Q: What does r2SCAN+rVV10 give for the reaction Ru(tmm)(CO)3 → C7H5O3Ru* + H* (by C-H scission; Ru(tmm)(CO)3 = tricarbonyl(trimethylenemethane)ruthenium) at a full inhibitor layer of 2,2,6,6-tetramethyl-3,5-heptanedione (enol) (bound by Hthd → C11H19O2* + ½ H2; 1.9 per nm²) on clean Ru(0001) (supercell area of 1.57 nm²) (remark: an unconfirmed saddle; the inhibitors move aside, over an unknown barrier)?
A: The q_Bader of the reacting Ru atom at the transition state is 0.11 e, the q_Bader of the reacting C atom at the transition state is -0.37 e and the q_Bader of the reacting H atom at the transition state is -0.03 e.